Q: What does r2SCAN+rVV10 give for MgO(111) fluorinated to 13.1 bridging F per nm², then loaded with 2.2 adsorbed HF per nm² (surface unit cell of 0.92 nm²)?
A: The valence band maximum of the slab's upper half relative to vacuum is -8.70 eV and the E_LUMO − E_vac for the upper half of the slab is -2.46 eV.

Task: estimate the HSE06//r2SCAN+rVV10 result for initially bare rutile GeO2(110), after replacing 0.9 O per nm² by S (surface unit cell of 1.07 nm²) (remark: sensitive to the slab's thickness).
Answer: valence band maximum of the slab's upper half relative to vacuum -7.78 eV and E_LUMO − E_vac for the upper half of the slab -5.62 eV

Q: What does HSE06//r2SCAN+rVV10 give for anatase TiO₂(001) with 7.0 HCl per nm² adsorbed on the clean surface (surface unit cell of 1.28 nm²) (remark: a rebuilt layer, which a real surface needn't reach; the starting surface has a lower form)?
A: The valence band maximum of the slab's upper half relative to vacuum is -8.70 eV and the E_LUMO − E_vac for the upper half of the slab is -4.99 eV.

Q: What does r2SCAN+rVV10 give for AlN(0001), with three F for every four top Al atoms, after replacing 4.0 N per nm² by 3 F each (1.00 nm² cell) (remark: a rebuilt layer, which a real surface needn't reach; the polar slab has an unscreened field)?
A: The valence band maximum of the slab's upper half relative to vacuum is -8.38 eV and the E_LUMO − E_vac for the upper half of the slab is -3.40 eV.

Task: estimate the r2SCAN+rVV10 result for the SrO-terminated, hydroxylated and reconstructed tetragonal SrTiO₃(001) surface with two-Sr-bridging OH and lattice OH, after exchanging 0.8 OH per nm² for Br (surface unit cell of 1.21 nm²).
Answer: valence band maximum of the slab's upper half relative to vacuum -5.79 eV and E_LUMO − E_vac for the upper half of the slab -3.22 eV

Task: estimate the r2SCAN+rVV10 result for hydroxylated monoclinic ZrO2(001), with 7.5 bridging OH per nm², after adsorbing 1.9 HF per nm² (1.07 nm² cell).
Answer: valence band maximum of the slab's upper half relative to vacuum -6.96 eV and E_LUMO − E_vac for the upper half of the slab -2.64 eV

Task: estimate the r2SCAN+rVV10 result for α-quartz SiO2(10-10) with 7.6 vicinal silanols per nm² (surface unit cell of 1.31 nm²).
Answer: valence band maximum of the slab's upper half relative to vacuum -8.49 eV and E_LUMO − E_vac for the upper half of the slab -2.05 eV

Q: What does HSE06//r2SCAN+rVV10 give for initially bare 4H-SiC(11-20), after adsorbing 1.9 I per nm² (1.07 nm² cell) (remark: r2SCAN+rVV10 missed its lab check on level shifts)?
A: The valence band maximum of the slab's upper half relative to vacuum is -5.79 eV and the E_LUMO − E_vac for the upper half of the slab is -4.23 eV.

Q: What does r2SCAN+rVV10 give for hydroxylated monoclinic HfO₂ (001) surface with 7.6 bridging OH/nm², after uptake of 0.9 HCl/nm² (surface unit cell of 1.05 nm²)?
A: The valence band maximum of the slab's upper half relative to vacuum is -6.88 eV and the E_LUMO − E_vac for the upper half of the slab is -2.29 eV.

Task: estimate the HSE06//r2SCAN+rVV10 result for amorphous InGaZnO₄ with OH (rearranged, 5.2 HCl adsorbed per nm²) (surface unit cell of 1.16 nm²) (remark: a rebuilt layer, which a real surface needn't reach; one patch of a glass that a learned potential made).
Answer: valence band maximum of the slab's upper half relative to vacuum -8.18 eV and E_LUMO − E_vac for the upper half of the slab -3.72 eV

Task: estimate the HSE06//r2SCAN+rVV10 result for the silicon (111) surface, fully hydrogen-terminated with one H per top Si atom, after adsorbing 3.5 H per nm² (surface unit cell of 1.15 nm²) (remark: a rebuilt layer, which a real surface needn't reach; r2SCAN+rVV10 missed its lab check on level shifts).
Answer: valence band maximum of the slab's upper half relative to vacuum -5.20 eV and E_LUMO − E_vac for the upper half of the slab -3.40 eV

Task: estimate the HSE06//r2SCAN+rVV10 result for the germanium (111) surface, fully hydrogen-terminated with one H per top Ge atom, after adsorbing 0.8 HF per nm² (surface unit cell of 1.25 nm²) (remark: a rebuilt layer, which a real surface needn't reach; r2SCAN+rVV10 missed its lab check on level shifts).
Answer: valence band maximum of the slab's upper half relative to vacuum -5.24 eV and E_LUMO − E_vac for the upper half of the slab -4.04 eV